Calculated properties

Q: What does DFT (PBEsol) give for the band of the wag of SiH2 bonded to C and Ge (mixed with the rock of CH3 bonded to Si; one mode per cell) at the reacting site after the step SiH3CH3(g) → SiH2CH3* + H* (at the two atoms of one dimer (bare Si and bare Ge)) on clean Si(001)-2×1 (2.4 nm² cell) (remark: not checked against measurements; the product may have lower forms; rough, from few k-points)?
A: The total in-plane IR intensity per cell (both components added) is 28 km/mol.

Task: estimate the rev-vdW-DF2 result for the band of the symmetric C-H stretch of CH3 bonded to C (one mode per cell) at the reacting site after the step O-H* + Si(nPr)Cl3 → O-Si(nPr)Cl2* + HCl on a-SiO2 surface at a coverage of 4.1 OH/nm² (slab model with a cell area of 1.5 nm²) (remark: not checked against measurements; one small patch, and a learned potential made the glass; the product may have lower forms).
Answer: per-cell infrared absorption intensity for light polarized normal to the surface 3.9 km/mol